DFT results

| Compound | Symmetry | Case | Theory | Remark | Surface energy γ [J m⁻²] |
|---|---|---|---|---|---|
| MoCr(110) surface | Pm-3m | 8.4 Å film | MS-PBEl | doubtful: it includes the strain energy of another functional's geometry | 3.2 |
| Sc4PtCu2Ga | R-3m | (10-10) surface, 5.3 Å film | PET-OMAD-S (machine-learned potential) | - | 1.5 |
| SrAgBiSe3(010) surface | P2_1/m | 10.4 Å film | r2SCAN | - | 0.5 |
| TiVAl2(100) surface | I4/mmm | 5.8 Å film | PBEsol | - | 2.0 |
| In3Ga2As2Sb3(11-20) surface | R3m | 4.4 Å film | r2SCAN | - | 0.4 |
| SrMg2Zn2 | I4/mmm | (100) surface, 13.3 Å film | HSEsol | doubtful: it includes the strain energy of another functional's geometry | 0.8 |
| HfTiNiSi2(100) surface | I-4m2 | 5.7 Å film | PBEsol | - | 1.9 |
| La2PdCu | Amm2 | (010) surface, 7.9 Å film | vdW-DF-cx | doubtful: it includes the strain energy of another functional's geometry | 1.3 |
| Ti2Ag3(110) surface | P4/nmm | 4.7 Å film | r2SCAN | - | 1.3 |
| CuIrS2(11-20) surface | R-3m | 14.3 Å film | OFR2 | doubtful: it includes the strain energy of another functional's geometry | 1.1 |
| YNbO4 (yttrium orthoniobate) | P2/c | (010) slab, 16.2 Å film | PBEsol | - | 1.4 |
| SrNi2Sb2(100) surface | P4/nmm | 6.7 Å film | HSE06 | doubtful: it includes the strain energy of another functional's geometry | 0.8 |
| rhombohedral polonium(11-20) surface | - | 11.9 Å film | SG4 | - | 0.4 |
| CsRb4Br5(110) surface | I4/mmm | 10.4 Å film | vdW-DF-C09 | doubtful: it includes the strain energy of another functional's geometry | 0.2 |
| MgPt5Ag2(100) surface | I4/mmm | 5.9 Å film | PBEsol | - | 1.9 |
| MnFe2Ni3(100) surface | P4/nmm | 5.2 Å film | HSE06 | doubtful: it includes the strain energy of another functional's geometry | 1.6 |